Calculated properties

| compound | symmetry | method | remark | result |
|---|---|---|---|---|
| Mg₃O₅Se | P-1 | r2SCAN+rVV10 | - | energy relative to the most stable decomposition products 86 meV per atom; atomization energy per atom 4.77 eV atom⁻¹ |
| thallium antimony sulfide (TlSbS₂) | R-3m | r2SCAN+rVV10 | - | energy relative to the most stable decomposition products 45 meV per atom |
| pyrochlore Ru₂Cd₂O₇ | - | r2SCAN | - | energy relative to the most stable decomposition products -99 meV per atom |
| Ge5C2F2 | P-1 | r2SCAN+rVV10 | - | energy relative to the most stable decomposition products 82 meV per atom; total density of states (TDOS) at E_F 0.02 per eV per atom |
| Cu₃Si₃B₂ | P-1 | r2SCAN | - | energy relative to the most stable decomposition products 70 meV per atom; atomization energy per atom 4.74 eV atom⁻¹; total density of states (TDOS) at E_F 0.11 per eV per atom |
| Li₂C₂O₄·8H₂O | P-1 | r2SCAN+rVV10 | - | energy relative to the most stable decomposition products 39 meV per atom |
| MoGaSbSe₅ | P1 | r2SCAN+rVV10 | - | energy relative to the most stable decomposition products 59 meV per atom; atomization energy per atom 3.70 eV atom⁻¹; total density of states (TDOS) at E_F 0.05 per eV per atom |
| K₂Fe₂VO₉P | C2/m | r2SCAN+U | - | energy relative to the most stable decomposition products 29 meV per atom |
| Zn₃Cu₂S₄ | C2 | r2SCAN+rVV10 | - | energy relative to the most stable decomposition products 24 meV per atom |
| antimony arsenide (SbAs) | C2/m | r2SCAN+rVV10 | - | energy relative to the most stable decomposition products 31 meV per atom; total density of states (TDOS) at E_F 0.07 per eV per atom |
| Ti₅Na₂Se₈ | C2/m | r2SCAN | - | energy relative to the most stable decomposition products 46 meV per atom; total density of states (TDOS) at E_F 0.33 per eV per atom |
| MoV₂Sr₃Ge₃ | Pmma | r2SCAN | - | energy relative to the most stable decomposition products 64 meV per atom; total density of states (TDOS) at E_F 0.47 per eV per atom |
| SnIn₂Ti | Pbam | r2SCAN | - | energy relative to the most stable decomposition products 15 meV per atom; atomization energy per atom 3.38 eV atom⁻¹; total density of states (TDOS) at E_F 0.38 per eV per atom |
| Ag2InGe | P21/m | r2SCAN | - | energy relative to the most stable decomposition products 31 meV per atom; atomization energy per atom 3.02 eV atom⁻¹; total density of states (TDOS) at E_F 0.23 per eV per atom |
| Os₂MnO₆ | C2/m | r2SCAN | with spin-orbit coupling | energy relative to the most stable decomposition products 43 meV per atom |
| B24C3O2 | Cm | r2SCAN+rVV10 | - | energy relative to the most stable decomposition products 14 meV per atom |
| CoMnYSi₂ | I-4m2 | r2SCAN | - | energy relative to the most stable decomposition products 24 meV per atom |
| Bi₆MnMg₁₀Te₂ | P3m1 | r2SCAN+rVV10 | - | energy relative to the most stable decomposition products 35 meV per atom |
| Tl2HgCd3Te5 | Cm | r2SCAN+rVV10 | - | energy relative to the most stable decomposition products 27 meV per atom; atomization energy per atom 2.38 eV atom⁻¹ |
| NiCoThLa₁₀Sb₁₁ | P1 | r2SCAN | with spin-orbit coupling | energy relative to the most stable decomposition products 61 meV per atom |
| Al₆CoFe₃ | P4/mmm | r2SCAN | - | energy relative to the most stable decomposition products 29 meV per atom; total density of states (TDOS) at E_F 0.23 per eV per atom |
| AgRu₂Ge | P1 | r2SCAN | - | energy relative to the most stable decomposition products 72 meV per atom; total density of states (TDOS) at E_F 0.43 per eV per atom |
| Cr2GeO5 | P21/c | r2SCAN+U | - | energy relative to the most stable decomposition products 1 meV per atom |
| BiAgLi₂ | Pnma | r2SCAN+D4 | - | energy relative to the most stable decomposition products 24 meV per atom; total density of states (TDOS) at E_F 0.03 per eV per atom |
| Ti4NbAl | P21/m | r2SCAN | - | energy relative to the most stable decomposition products 35 meV per atom; total density of states (TDOS) at E_F 0.90 per eV per atom |
| Ni₂Ba₂O₅ | R32 | r2SCAN+U | - | energy relative to the most stable decomposition products 141 meV per atom |
| NaMnO2 | I41/amd | r2SCAN+U | - | energy relative to the most stable decomposition products 34 meV per atom |
| MoBiCsSe₅ | P1 | r2SCAN | - | energy relative to the most stable decomposition products 48 meV per atom; total density of states (TDOS) at E_F 0.09 per eV per atom |
| ZnTe | R3m | HSE06+D3 | - | energy relative to the most stable decomposition products -319 meV per atom |
| Ga₂PdZnTe₅ | P3m1 | r2SCAN+rVV10 | - | energy relative to the most stable decomposition products 46 meV per atom; total density of states (TDOS) at E_F 0.20 per eV per atom |
| AlFe₂₄Ti₆Si₁₇ | Immm | r2SCAN | - | energy relative to the most stable decomposition products 6 meV per atom |
| Bi2VTe5 | P-1 | r2SCAN+rVV10 | - | energy relative to the most stable decomposition products 56 meV per atom |